Simulation summary

compound	case	method	result
the second transition state in the aqueous cleavage of the Ge-Si bond of Ge(SiH3)(OH)2-SiH3 (a cluster model of SiGe) by HF2⁻	6 further explicit waters, etchant at 1 mol/L, associative path; at this point: Ge-Si breaks	ωB97M-V/SMD//B3LYP-D4	Wiberg bond index of the Ge–Si bond to the leaving group 0.12; IAO partial charge of the central Ge 1.33 e; leaving-silicon IAO charge -0.26 e
third transition state in the aqueous oxidation of the Ge-Si bond of Ge(OH)2F-SiH3 (a cluster model of SiGe) by peracetic acid	3 further explicit waters, etchant at 1 mol/L, multistep oxidation; at this point: Ge-O forms, Ge-Si breaks, O-O breaks and H transfer	ωB97M-V/SMD//B3LYP-D4	Wiberg bond index of the Ge–Si bond to the leaving group 0.66; IAO partial charge of the central Ge 1.23 e; leaving-silicon IAO charge 0.67 e; WBI(Ge–O, forming) 0.11